{"formula": "Fr4NaAg3S4", "sg": "C2/m", "case": "at 2 GPa", "xc": "r2SCAN meta-GGA", "hole effective mass mh* harmonically averaged over directions [mₑ]": 1.105}
{"formula": "Mn2Fe4SiGe", "sg": "P4/mmm", "xc": "DFT (PBEsol)", "remark": "without LO-TO splitting", "highest Γ-point phonon frequency [cm-1]": 367}